First-principles data

r2SCAN gives Ti$_2$MnCu$_2$Hg$_2$ in No. 139 a density of 10.41 g/cm³, an energy above competing phases of 94 meV/atom, a cohesive energy of 3.08 eV/atom and a states at Fermi level of 0.40 per eV per atom.
r2SCAN+rVV10 gives SiAsSe in P2/m a density of 3.96 g/cm³ and a cohesive energy of 3.77 eV/atom.
r2SCAN predicts that ZnAlAsS in No. 160 has a density of 3.89 g/cm³, an energy above competing phases of 3 meV/atom and a cohesive energy of 3.52 eV/atom.
r2SCAN gives Fe2Pd5Pt2 in Cm a density of 13.09 g/cm³, an energy above competing phases of 6 meV/atom, a cohesive energy of 4.78 eV/atom and a states at Fermi level of 0.52 per eV per atom.
In experiments on TiS2 (P-3m1), the density is 3.21 g/cm³ (polycrystal) and the cohesive energy is 4.94 eV per atom (heats of formation). r2SCAN+rVV10 predicts that titanium disulphide in No. 62 has a density of 3.22 g/cm³, an energy above competing phases of 6 meV/atom and a cohesive energy of 5.20 eV/atom.
r2SCAN+rVV10 gives Ba$_2$La$_3$Ru$_3$ in No. 193 a density of 7.18 g/cm³, an energy above competing phases of 185 meV/atom, a cohesive energy of 4.62 eV/atom and a states at Fermi level of 0.59 per eV per atom.
r2SCAN predicts that ThPt3 in Pm-3m has a density of 18.10 g/cm³, an energy above competing phases of 33 meV/atom, a cohesive energy of 6.87 eV/atom and a states at Fermi level of 0.34 per eV per atom.
r2SCAN gives LaNi$_4$Si in No. 65 a density of 7.87 g/cm³, an energy above competing phases of -15 meV/atom, a cohesive energy of 5.04 eV/atom and a states at Fermi level of 0.64 per eV per atom.
r2SCAN predicts that Ga$_2$VO$_4$(AsO$_4$) in No. 38 has a density of 4.81 g/cm³, an energy above competing phases of 14 meV/atom and a cohesive energy of 4.97 eV/atom.
r2SCAN+rVV10 predicts that Pd$_2$PtBi$_2$Sb in No. 194 has a density of 12.03 g/cm³, an energy above competing phases of 42 meV/atom, a cohesive energy of 4.15 eV/atom and a states at Fermi level of 0.40 per eV per atom.
Experiment gives TiOSO4(H2O) (orthorhombic, P212121) a density of 2.71 g/cm³. r2SCAN predicts that TiO(SO4)·H2O in P-1 has a density of 2.45 g/cm³, an energy above competing phases of 19 meV/atom and a cohesive energy of 4.80 eV/atom.
r2SCAN+rVV10 gives Cd$_2$Zn$_2$PSe$_2$I in No. 7 a density of 5.23 g/cm³, an energy above competing phases of 23 meV/atom and a cohesive energy of 2.63 eV/atom.
r2SCAN+rVV10 gives CaCoSc$_2$SbI$_4$ in No. 160 a density of 4.87 g/cm³, an energy above competing phases of 27 meV/atom and a cohesive energy of 3.98 eV/atom.
r2SCAN+U+rVV10 predicts that Cs$_2$Y$_2$Ti$_3$O$_{10}$ in No. 14 has a density of 5.24 g/cm³ and an energy above competing phases of 11 meV/atom.
r2SCAN gives Mo$_3$Ru in No. 223 a density of 10.60 g/cm³, an energy above competing phases of 68 meV/atom, a cohesive energy of 5.73 eV/atom and a states at Fermi level of 1.00 per eV per atom.
r2SCAN predicts that TlSr$_2$NbO$_6$ in No. 14 has a density of 6.75 g/cm³, an energy above competing phases of 0 meV/atom and a cohesive energy of 5.52 eV/atom.
r2SCAN gives La$_{32}$Sb$_{31}$ in No. 221 (spin polarization neglected) a density of 6.06 g/cm³, a cohesive energy of 4.75 eV/atom and a states at Fermi level of 0.284 per eV per atom.
r2SCAN predicts that ScV4C4 in I4/m has a density of 5.08 g/cm³, a cohesive energy of 6.49 eV/atom and a states at Fermi level of 0.449 per eV per atom.
r2SCAN+rVV10 predicts that Ni$_7$PtGa$_{16}$S$_{32}$ in No. 8 has a density of 4.20 g/cm³, an energy above competing phases of 30 meV/atom and a cohesive energy of 4.06 eV/atom.
r2SCAN+U gives NaNd$_3$CuHf(SO$_4$)$_4$(TeO$_3$)$_4$ in No. 1 a density of 5.03 g/cm³ and an energy above competing phases of 42 meV/atom.
r2SCAN gives NaYb$_2$Ta$_7$C$_8$ in No. 164 (spin polarization neglected) a density of 11.86 g/cm³, a cohesive energy of 7.31 eV/atom and a states at Fermi level of 0.435 per eV per atom.
When MgV2O4 (magnesiocoulsonite, spinel, Fd-3m) is measured, the density is 4.31 g/cm³ (natural mineral). r2SCAN predicts that MgV$_2$O$_4$ in No. 141 has a density of 4.27 g/cm³, an energy above competing phases of -24 meV/atom and a cohesive energy of 5.97 eV/atom.
r2SCAN gives Mg3Ag5 in Cmmm a density of 7.16 g/cm³, an energy above competing phases of 18 meV/atom, a cohesive energy of 2.59 eV/atom and a states at Fermi level of 0.29 per eV per atom.
r2SCAN+rVV10 gives NbO(AsO$_4$) in No. 85 a density of 4.79 g/cm³, an energy above competing phases of -53 meV/atom and a cohesive energy of 5.60 eV/atom.
r2SCAN predicts that Ni$_6$PtGe in No. 123 has a density of 11.22 g/cm³, an energy above competing phases of 49 meV/atom, a cohesive energy of 4.78 eV/atom and a states at Fermi level of 1.34 per eV per atom.
r2SCAN predicts that Zr$_4$N$_5$ in No. 12 has a density of 6.07 g/cm³, an energy above competing phases of -6 meV/atom, a cohesive energy of 7.03 eV/atom and a states at Fermi level of 0.22 per eV per atom.
r2SCAN gives Ta$_6$FeIr in No. 200 a density of 16.54 g/cm³, an energy above competing phases of 24 meV/atom, a cohesive energy of 7.71 eV/atom and a states at Fermi level of 0.63 per eV per atom.
r2SCAN predicts that MgFeRh$_2$ in No. 225 has a density of 8.56 g/cm³, an energy above competing phases of 14 meV/atom, a cohesive energy of 4.71 eV/atom and a states at Fermi level of 0.44 per eV per atom.
r2SCAN gives BaSrAlTaO$_6$ in No. 216 a density of 7.17 g/cm³, an energy above competing phases of 11 meV/atom and a cohesive energy of 6.57 eV/atom.
r2SCAN+rVV10 gives Ba2CaAs4 in Fdd2 a density of 4.80 g/cm³, an energy above competing phases of 38 meV/atom and a cohesive energy of 3.85 eV/atom.
r2SCAN predicts that Mg$_2$Ru$_3$Al$_2$ in No. 139 has a density of 6.43 g/cm³, an energy above competing phases of 88 meV/atom, a cohesive energy of 4.58 eV/atom and a states at Fermi level of 0.75 per eV per atom.
r2SCAN+rVV10 gives MgIn$_8$ in No. 139 a density of 7.00 g/cm³, an energy above competing phases of 11 meV/atom, a cohesive energy of 2.58 eV/atom and a states at Fermi level of 0.34 per eV per atom.